Calculated properties

formula  space group  system  method  remark  result
amorphous SiOCN with 11% H (modelled as Si40O40N18C10H14)  -  one H2O molecule, at one cell's lowest site, centred 2.21 Å from the nearest atom of the undisturbed glass, closest contact H to O 1.85 Å, at rest  r2SCAN+rVV10  the glass is a bond-switching model; for the intact gas, which may also react with the glass  ω_harm of the guest (7th highest mode, fixed host) 180 1/cm; ω_harm of the guest (8th highest mode, fixed host) 150 1/cm; ω_harm of the guest (9th highest mode, fixed host) 90 1/cm
TiAl3-type HfGa3  -  DFT-r2SCAN optimised crystal structure  HSE06 + Boltzmann transport with a constant relaxation time  the same calculation in r2SCAN missed its lab check on Hall coefficients for a constant mean free path; the mean Hall coefficient's sign depends on the scattering that is assumed  ordinary Hall coefficient for B ∥ a and ωcτ ≪ 1 at 295 K (RH < 0 for electrons) -0.588 ×10⁻¹⁰ m³/C; low-field ordinary RH (295 K, H ∥ c) 0.492 ×10⁻¹⁰ m³/C; direction-averaged initial slope dρ_H/dB of the ordinary Hall resistivity at 295 K (negative if electron-like) -0.228 ×10⁻¹⁰ m³/C
breakdown of Co(PF3)3 already adsorbed on Co/Si-terminated CoSi(100) into Co(PF3)2* and PF3*  -  -  r2SCAN+rVV10//rev-vdW-DF2  the same calculation in rev-vdW-DF2 missed its lab check; no saddle, as the path falls straight to the products; the slab's lower magnetic state isn't used  forward barrier on the proposed reaction coordinate, measured from the adsorbed reactant 0.28 eV
YAl3N4  Cm, monoclinic  interstitial C atom (C_{i}), ordered alloy  r2SCAN with HSE06 band edges  a lower state may be missing; a charge may not be stable; the host's gap may be too narrow  (+/0) level relative to the valence band maximum 2.46 eV; (+/0) level's depth below the conduction band minimum 1.25 eV; (0/-) level relative to the valence band maximum 2.62 eV; (0/-) level's depth below the conduction band minimum 1.09 eV
aluminum antimonide (AlSb)  -  substitutional Ga on the Al site (Ga_{Al}), charge-neutral  DFT (PBEsol)  -  onsite force constant Φii of the gallium atom along any direction 7.5 eV/Å²
zinc-blende ZnSe  F-43m  interstitial F, with the pure elements as reservoirs  rev-vdW-DF2 with HSE06 band edges  a lower state may be missing; not checked against measurements  defect formation energy with EF halfway between the VBM and CBM -1.92 eV; equilibrium charge state for a mid-gap Fermi level -1 e
gaseous SnCl(OH)2  -  name: chlorodihydroxotin  binary-encounter-Bethe (BEB) theory on Hartree-Fock orbitals with an ωB97M-V threshold  not checked against measurements  total electron ionization cross section at 70 eV 9.68 Å²; total electron ionization cross section at 100 eV 9.54 Å²; total electron ionization cross section at 200 eV 7.71 Å²; total electron ionization cross section at 500 eV 4.59 Å²; total electron ionization cross section at 1000 eV 2.80 Å²
gas-phase dissociative electron attachment e⁻ + Zr(tBu)Cl3 → Zr(tBu)Cl2 + Cl⁻  -  -  PBE0-D3(BJ)//ωB97X-D3(BJ)  not checked against measurements  thermodynamic threshold (T = 0 K) 1.49 eV
amorphous InGaZnO4 of low density (5.53 g/cm³)  -  O atom (of a hydroxyl; neighbours Ga at 1.98 Å (which has 5 O), Zn at 2.04 Å (5 O), Ga at 2.26 Å (5 O); H at 0.967 Å; 0.97 Å from the defect) at interstitial H (charge +1; as a hydroxyl; nearest metals Zn at 2.4 Å, Ga at 2.6 Å, Ga at 2.6 Å, In at 3.1 Å and Zn at 3.2 Å), 1 eV broadening, energy scale calibrated to ZnO's measured peak  r2SCAN with half a core hole  not checked against measurements; a learned potential made the glass  O K-edge absorption cross section at the 1st of 4 peaks 1.11 Mb; O K-edge XAS peak cross-section (peak 2 of 4) 1.16 Mb; O K-edge XANES peak cross-section (peak 3 of 4) 1.06 Mb; absolute height of the 4th of 4 oxygen K-edge XAS peaks 0.48 Mb
gaseous CH2FCHF2⁺  -  doublet, cation of: 1,1,2-trifluoroethane  ωB97X-D3(BJ)  -  zero-point energy 1.389 eV; smallest harmonic wavenumber 91 1/cm; highest harmonic vibrational frequency 3222 1/cm
bare W(110)  -  reaction acetone → C3H5O* + H* (by C-H scission), 1.13 nm² cell, gas at 10 Pa  transition-state theory on optB88-vdW//r2SCAN+rVV10  r2SCAN+rVV10 missed its lab check on sticking probabilities; the adsorbed molecule has a nearly broken bond  kB T² d ln k/dT for the reaction from the adsorbed state at 250 °C 0.48 eV; log k (base 10, k in s⁻¹) for the surface reaction from the adsorbed state at 250 °C 8.6
overall reaction TiI4(g) + 4 SiH2Cl2(g) = TiSi2(s) + 2 SiI2(g) + 8 HCl(g)  -  -  ωB97M-V with measured sublimation enthalpies and rev-vdW-DF2's formation energy of the solid  this method missed its lab check  reaction enthalpy at 298 K 7.77 eV
Ruddlesden-Popper Sr2TiO4 with 1 La for Sr and 1 Al for Ti in 4 formula units  -  lowest arrangement found, stress-free, space group Pmm2, the ideal Ruddlesden-Popper cell's axes a ≤ b  PBEsol on r2SCAN+rVV10 geometries  not checked against measurements  mean Z*aa(O) -2.76 e; mean O BEC along b -2.76 e; mean O Born charge Z* parallel to the c axis -2.58 e
interstitial hydrogen near the 4H-SiC(1-100)/SiO2 interface  -  within amorphous SiO2, 0.9 Å off interface 1, attached to 1 O in charge state q = +1, to 1 O in charge state q = -1  HSE06 hybrid DFT  one site in one model; the H stays a proton, with its electrons on the stack's own atoms; this method missed its lab check  +1/-1 trap level above the valence band edge of 4H-SiC 1.69 eV; +1/-1 transition level below the CBM of 4H-SiC 1.45 eV; thermodynamic charge-state transition energy (+1/-1) measured from the valence band top of amorphous SiO2 3.86 eV; conduction band minimum of amorphous SiO2 minus the (+1/-1) charge transition level 3.62 eV
isolated neutral P–Rh atom pair  -  in the lowest electronic state located  scalar-relativistic r2SCAN  -  E(HOMO) at a distance of 0.2 Å -6.78 eV; E(HOMO) at a distance of 0.25 Å -6.97 eV; E(HOMO) at a distance of 0.3 Å -7.06 eV; E(HOMO) at a distance of 0.35 Å -5.46 eV; E(HOMO) at a distance of 0.4 Å -5.29 eV; E(HOMO) at a distance of 0.45 Å -5.12 eV
aqueous half-reaction [Cu(NO2)(H2O)5]⁺ + e⁻ ⇌ [Cu(NO2)(H2O)3] + 2 H2O  -  ligand, in any protonation state: nitrite  ωB97M-V/SMD//B3LYP-D4 with 12 explicit outer waters  the method's mean absolute error on like measurements is 0.19 V  standard reduction potential vs. SHE 0.16 V